Computed values

With SG4, we obtain for a Pt atom occupying an Au lattice site in tetragonal Zr2AuAg [I4/mmm] (substituted fraction x = 1/8) an energy of substitution of -0.7 eV.